Calculated properties

crystal, case, theory, remark, quadrupole coupling C_Q of ¹⁷O [MHz]
amorphous-phase InGaZnO4, "O atom (bonded to 2 In, 1 Ga and 1 Zn; 3.29 Å from the defect) at an O vacancy (charge 0; the missing O was bonded to 1 In and 3 Zn; nearest metals Zn at 1.7 Å, Zn at 1.9 Å, In at 2.0 Å, Zn at 2.5 Å and Ga at 3.5 Å)", LAK on r2SCAN geometries, such values missed their lab check; a learned potential made the glass; it may ionize in a larger cell, 1.41